Simulation summary

Formula, Case, Method, Remark, Stable charge state q at E_F = E_V (4H-SiC) [e], "q(E_F = E_C), 4H-SiC [e]"
substitutional Si on the C site near the SiO2/4H-SiC(1-100) interface, "distance to interface 2: 2.1 Å, within 4H-SiC, site coordination: 4 Si", r²SCAN, one site in one model; shallow levels aren't counted; includes a wider rearrangement of the stack; its depth differs with its charge, 2, 0.00